Simulation summary

DD-RSH-CAM gives lanthanum incorporated on the aluminum sublattice in Al$_7$ScN$_8$ (Cm) (atomically ordered alloy, substitution at the 2a Wyckoff site, 4 neighbouring N atoms, average site–N distance 1.91 Å) a La–N nearest-neighbour bond length for charge +2 of 2.24 Å, a La off-site displacement, q = +2 of 0.13 Å, a La–N nearest-neighbour bond length for charge +1 of 2.27 Å, a La off-site displacement, q = +1 of 0.14 Å, a La–N nearest-neighbour bond length for charge 0 of 2.29 Å and a La off-site displacement, q = 0 of 0.03 Å.